* In4Sr (space group #139): DFT-PBEsol enthalpy of formation -0.30 eV per atom
* Zr6BSi2 (space group #189): DFT-PBEsol enthalpy of formation -0.67 eV per atom
* VSn (space group P6/mmm): PET-OMat-S (machine-learned potential) enthalpy of formation -0.08 eV per atom
* RhGaLi2O4 (space group #10): DFT (r2SCAN) enthalpy of formation -1.81 eV per atom